First-principles data

Formula & Space group & Theory & ΔE$_{mix}$ vs. I$\bar{4}$ Cd$_{4}$ZnS$_{5}$ and I$\bar{4}$ Cd$_{4}$ZnSe$_{5}$ [meV/atom] \\
\hline
ZnCd$_{4}$Se$_{2}$S$_{3}$ & P1 & HSE06 & 3.909 \\